Simulation summary

r2SCAN run on clean Rh(111) surface, recoil ejection of Rh from the surface, kick along the outward normal to the Rh atom, which has 9 Rh-Rh bonds to the surface and is outermost, 0.75 nm² cell at 0 K (remark: this method missed its lab check on differences between elements' cohesive energies) finished: frozen-atom removal energy (to take neutral Rh far away with every atom frozen) = 6.88 eV
PBEsol on r2SCAN geometries run on rearranged form of bare β-Si3N4(0001), recoil ejection of Si from the surface, kick 25° from the outward normal at a random open azimuth to the Si atom, which has 3 Si-N bonds to the surface and lies 0.66 Å below the highest atom, 1.50 nm² cell at 0 K (remark: not checked against measurements) finished: frozen-atom removal energy (to take neutral Si far away with every atom frozen) = 13.82 eV
r2SCAN run on initially clean Al(100) surface with F at a coverage of 3.1 × 10¹⁴ cm⁻², recoil ejection of F from the surface, kick along the outward normal to the F atom, which has 1 F-Al bond to the surface and is outermost, 1.27 nm² cell at 0 K (remark: this method missed its lab check on differences between elements' cohesive energies) finished: frozen-atom removal energy (to take neutral F far away with every atom frozen) = 7.02 eV
RPBE on r2SCAN geometries run on rearranged form of amorphous HfO2 with F, then modified (O replaced by 2 F: 3.3 per nm²), recoil ejection of HfF from the surface, kick along the outward normal to the group HfF as a whole, which has 1 Hf-O and 5 Hf-F bonds to the surface and whose Hf lies 2.21 Å below the highest atom, 1.19 nm² cell at 0 K (remark: not checked against measurements; a learned potential made the glass) finished: frozen-atom removal energy (to take neutral HfF far away with every atom frozen) = 18.87 eV
HSE06 on r2SCAN geometries run on H/Si(110) (initially one H atop each surface Si) with 1.6 × 10¹⁴ cm⁻² of added HCl, recoil ejection of SiHCl2 from the surface, kick along the outward normal to the group SiHCl2 as a whole, which has 1 Si-Si bond to the surface and whose Si lies 1.09 Å below the highest atom, 1.25 nm² cell at 0 K (remark: the same calculation in r2SCAN missed its lab check on differences between elements' cohesive energies) finished: frozen-atom removal energy (to take neutral SiHCl2 far away with every atom frozen) = 2.75 eV
r2SCAN+rVV10 on r2SCAN geometries run on α-quartz SiO2(0001) with 9.7 geminal silanols per nm², then modified (OH replaced by Cl: 6.3 per nm²), recoil ejection of SiCl2 from the surface, kick along the outward normal to the group SiCl2 as a whole, which has 2 Si-O bonds to the surface and whose Si lies 3.86 Å below the highest atom, 1.44 nm² cell at 0 K (remark: not checked against measurements) finished: frozen-atom removal energy (to take neutral SiCl2 far away with every atom frozen) = 10.65 eV
r2SCAN run on hydroxylated α-Al2O3(1-102), with 4.1 terminal OH and 4.1 bridging OH per nm², recoil ejection of Al(OH) from the surface, kick along the outward normal to the group Al(OH) as a whole, which has 5 Al-O bonds to the surface and whose Al lies 2.26 Å below the highest atom, 1.22 nm² cell at 0 K (remark: not checked against measurements) finished: frozen-atom removal energy (to take neutral Al(OH) far away with every atom frozen) = 12.46 eV
RPBE on r2SCAN geometries run on (10-10) surface of GaN with one OH bonded to each surface Ga and one H bonded to each surface N, recoil ejection of Ga(OH) from the surface, kick along the outward normal to the group Ga(OH) as a whole, which has 3 Ga-N bonds to the surface and whose Ga lies 2.15 Å below the highest atom, 0.99 nm² cell at 0 K (remark: not checked against measurements) finished: frozen-atom removal energy (to take neutral Ga(OH) far away with every atom frozen) = 5.83 eV